DFT results

B3LYP-D4/C-PCM with no outer waters run on aqueous [Co(NH3)6]³⁺, octahedral, singlet finished: highest harmonic wavenumber = 3546 cm-1
B3LYP-D4/C-PCM with no outer waters run on [Al(C2H5O7P2)(H2O)4] in water, octahedral, singlet, ligand bound by 2 phosphoryl O, protonated at alcohol O and phosphoryl O; ligand, in any protonation state: 1-hydroxyethane-1,1-diphosphonate finished: highest harmonic wavenumber = 3810 cm-1
B3LYP-D4/C-PCM with no outer waters run on [Cd(C6H4O2)(H2O)3] in water, distorted square pyramidal, singlet, ligand bound by 2 phenolic O; ligand, in any protonation state: catecholate finished: highest harmonic wavenumber = 3827 cm-1
B3LYP-D4/C-PCM with no outer waters run on dication [Ru(C6H5O)(H2O)5]²⁺ in water, octahedral, doublet, ligand bound by 1 phenolic O; ligand, in any protonation state: phenolate finished: highest harmonic wavenumber = 3797 cm-1
B3LYP-D4/C-PCM with no outer waters run on [Ta(O2)2(OH)3]2- (solvent: water), distorted pentagonal bipyramidal, singlet, ligand bound by 4 O; ligand, in any protonation state: peroxide finished: highest harmonic wavenumber = 3831 cm-1
B3LYP-D4/C-PCM with no outer waters run on aqueous [In(HO2)3(H2O)3], octahedral, singlet, ligand bound by 3 O, protonated at O ×3; ligand, in any protonation state: peroxide finished: highest harmonic wavenumber = 3787 cm-1
B3LYP-D4/C-PCM with no outer waters run on aqueous species Ce(H2O)8³⁺, square antiprismatic, doublet finished: highest harmonic wavenumber = 3837 cm-1
B3LYP-D4/C-PCM with no outer waters run on [Zn(OH)(H2O)5]⁺(aq), octahedral coordination, spin singlet finished: highest harmonic wavenumber = 3832 cm-1
B3LYP-D4/C-PCM with no outer waters run on aqueous [GeF2(OH)4]²⁻, octahedral, singlet finished: highest harmonic wavenumber = 3812 cm-1
B3LYP-D4/C-PCM with no outer waters run on dication [MoO2(H2O)4]²⁺ in water, distorted octahedron, spin multiplicity 1 finished: highest harmonic wavenumber = 3811 cm-1
B3LYP-D4/C-PCM with no outer waters run on dication [Pd(NH2OH)(H2O)3]²⁺ in water, square planar, singlet, ligand bound by 1 amine N, protonated at O on N; ligand, in any protonation state: hydroxylamine finished: highest harmonic wavenumber = 3782 cm-1
B3LYP-D4/C-PCM with no outer waters run on dication [In(CHN4)(H2O)5]²⁺ in water, octahedral, singlet, ligand bound by 1 ring N; ligand, in any protonation state: tetrazolate finished: highest harmonic wavenumber = 3793 cm-1